DFT results

1. ordered Mg$_{0.75}$Zn$_{0.25}$O (No. 166), at 300 K: r2SCAN meta-GGA median phonon mean free path for heat conduction 12 nm, median v$_g$ of heat-carrying phonons 4.2 km s⁻¹, median phonon lifetime (heat-carrying modes) 2.9 ps
2. LaZn2PN4 (I-42m), at 300 K: r2SCAN meta-GGA median phonon mean free path for heat conduction 67 nm, median v$_g$ of heat-carrying phonons 3.4 km s⁻¹, median phonon lifetime (heat-carrying modes) 17 ps
3. Ba2MgTeO6 (Fm-3m), at 600 K: r2SCAN meta-GGA median phonon mean free path for heat conduction 23 nm, median v$_g$ of heat-carrying phonons 3.2 km s⁻¹, median phonon lifetime (heat-carrying modes) 6.4 ps
4. AsCa$_4$OSb (No. 107), at 300 K: r2SCAN meta-GGA median phonon mean free path for heat conduction 32 nm, median v$_g$ of heat-carrying phonons 2.9 km s⁻¹, median phonon lifetime (heat-carrying modes) 10 ps
5. ZnMnIrO6 (P-31c), at 300 K: r2SCAN+U median phonon mean free path for heat conduction 57 nm, median v$_g$ of heat-carrying phonons 3.0 km s⁻¹, median phonon lifetime (heat-carrying modes) 15 ps
6. O$_3$TiTl$_2$ (No. 62), at 300 K: r2SCAN meta-GGA median phonon mean free path for heat conduction 4.5 nm, median v$_g$ of heat-carrying phonons 1.2 km s⁻¹, median phonon lifetime (heat-carrying modes) 5.9 ps
7. GdLiO$_{12}$P$_4$ (No. 15), at 600 K: r2SCAN meta-GGA median phonon mean free path for heat conduction 10 nm, median v$_g$ of heat-carrying phonons 2.9 km s⁻¹, median phonon lifetime (heat-carrying modes) 3.4 ps
8. Cr$_2$MnS$_2$Se$_2$ (No. 216), at 600 K: r2SCAN meta-GGA median phonon mean free path for heat conduction 73 nm, median v$_g$ of heat-carrying phonons 2.6 km s⁻¹, median phonon lifetime (heat-carrying modes) 20 ps
9. hexagonal NiSe, at 300 K: r2SCAN meta-GGA median phonon mean free path for heat conduction 9.1 nm, median v$_g$ of heat-carrying phonons 2.2 km s⁻¹, median phonon lifetime (heat-carrying modes) 4.0 ps
10. F$_2$La$_2$SSe (No. 99), at 600 K: r2SCAN meta-GGA median phonon mean free path for heat conduction 9.6 nm, median v$_g$ of heat-carrying phonons 2.5 km s⁻¹, median phonon lifetime (heat-carrying modes) 3.5 ps
11. Hf3Te2 (I4/mmm), at 600 K: r2SCAN+rVV10 median phonon mean free path for heat conduction 19 nm, median v$_g$ of heat-carrying phonons 1.9 km s⁻¹, median phonon lifetime (heat-carrying modes) 8.2 ps
12. YMgScS4 (Imma), at 300 K: r2SCAN meta-GGA median phonon mean free path for heat conduction 110 nm, median v$_g$ of heat-carrying phonons 2.9 km s⁻¹, median phonon lifetime (heat-carrying modes) 34 ps
13. PSiZn (No. 8), at 600 K: r2SCAN+rVV10 median phonon mean free path for heat conduction 11 nm, median v$_g$ of heat-carrying phonons 3.3 km s⁻¹, median phonon lifetime (heat-carrying modes) 2.8 ps
14. Ag$_2$CuMnO$_4$ (No. 10), at 600 K: r2SCAN+U median phonon mean free path for heat conduction 7.0 nm, median v$_g$ of heat-carrying phonons 2.9 km s⁻¹, median phonon lifetime (heat-carrying modes) 2.6 ps
15. KBaB5O9 (P21/c), at 600 K: r2SCAN meta-GGA median phonon mean free path for heat conduction 3.0 nm, median v$_g$ of heat-carrying phonons 2.0 km s⁻¹, median phonon lifetime (heat-carrying modes) 1.7 ps
16. Ag$_2$O$_6$TeZr (No. 148), at 600 K: r2SCAN meta-GGA median phonon mean free path for heat conduction 3.1 nm, median v$_g$ of heat-carrying phonons 2.7 km s⁻¹, median phonon lifetime (heat-carrying modes) 1.3 ps
17. Sr3VN3 (Cmcm), at 600 K: r2SCAN meta-GGA median phonon mean free path for heat conduction 29 nm, median v$_g$ of heat-carrying phonons 2.8 km s⁻¹, median phonon lifetime (heat-carrying modes) 7.1 ps
18. O$_6$Pt$_2$Sr$_3$ (No. 15), at 600 K: r2SCAN meta-GGA median phonon mean free path for heat conduction 13 nm, median v$_g$ of heat-carrying phonons 2.4 km s⁻¹, median phonon lifetime (heat-carrying modes) 5.1 ps
19. ordered Mg$_{0.25}$Zn$_{0.75}$S (No. 215), at 600 K: r2SCAN meta-GGA median phonon mean free path for heat conduction 110 nm, median v$_g$ of heat-carrying phonons 2.9 km s⁻¹, median phonon lifetime (heat-carrying modes) 38 ps
20. Ti2S (Pnnm), at 300 K: r2SCAN meta-GGA median phonon mean free path for heat conduction 41 nm, median v$_g$ of heat-carrying phonons 3.8 km s⁻¹, median phonon lifetime (heat-carrying modes) 9.9 ps
21. CsSmTe$_3$Zn (No. 63), at 300 K: r2SCAN+rVV10 median phonon mean free path for heat conduction 13 nm, median v$_g$ of heat-carrying phonons 1.3 km s⁻¹, median phonon lifetime (heat-carrying modes) 10 ps
22. AlCrO$_3$ (No. 148), at 300 K: r2SCAN+U median phonon mean free path for heat conduction 77 nm, median v$_g$ of heat-carrying phonons 5.2 km s⁻¹, median phonon lifetime (heat-carrying modes) 13 ps
23. Mg2CoV2O8 (Cmce), at 300 K: r2SCAN+U median phonon mean free path for heat conduction 47 nm, median v$_g$ of heat-carrying phonons 3.8 km s⁻¹, median phonon lifetime (heat-carrying modes) 12 ps
24. MnScAlS4 (Imma), at 300 K: r2SCAN meta-GGA median phonon mean free path for heat conduction 130 nm, median v$_g$ of heat-carrying phonons 3.3 km s⁻¹, median phonon lifetime (heat-carrying modes) 27 ps
25. NaLuP2S6 (P-1), at 300 K: r2SCAN meta-GGA median phonon mean free path for heat conduction 13 nm, median v$_g$ of heat-carrying phonons 2.1 km s⁻¹, median phonon lifetime (heat-carrying modes) 5.9 ps
26. ZnAl2Se3S (P1), at 600 K: r2SCAN meta-GGA median phonon mean free path for heat conduction 68 nm, median v$_g$ of heat-carrying phonons 2.6 km s⁻¹, median phonon lifetime (heat-carrying modes) 24 ps
27. dolomite-type B$_2$O$_6$SnSr, at 300 K: r2SCAN meta-GGA median phonon mean free path for heat conduction 42 nm, median v$_g$ of heat-carrying phonons 3.0 km s⁻¹, median phonon lifetime (heat-carrying modes) 11 ps
28. LuO$_6$V$_2$ (No. 2), at 600 K: r2SCAN+U median phonon mean free path for heat conduction 15 nm, median v$_g$ of heat-carrying phonons 2.8 km s⁻¹, median phonon lifetime (heat-carrying modes) 5.1 ps
29. La2AgP2O (C2/m), at 300 K: r2SCAN meta-GGA median phonon mean free path for heat conduction 32 nm, median v$_g$ of heat-carrying phonons 2.3 km s⁻¹, median phonon lifetime (heat-carrying modes) 11 ps
30. GaMgS$_4$Y (No. 74), at 300 K: r2SCAN meta-GGA median phonon mean free path for heat conduction 83 nm, median v$_g$ of heat-carrying phonons 3.0 km s⁻¹, median phonon lifetime (heat-carrying modes) 25 ps
31. AgCuIn$_2$Se$_4$ (No. 121), at 300 K: r2SCAN+rVV10 median phonon mean free path for heat conduction 35 nm, median v$_g$ of heat-carrying phonons 1.6 km s⁻¹, median phonon lifetime (heat-carrying modes) 20 ps
32. NaSr3NbO6 (R-3c), at 300 K: r2SCAN meta-GGA median phonon mean free path for heat conduction 30 nm, median v$_g$ of heat-carrying phonons 3.1 km s⁻¹, median phonon lifetime (heat-carrying modes) 9.6 ps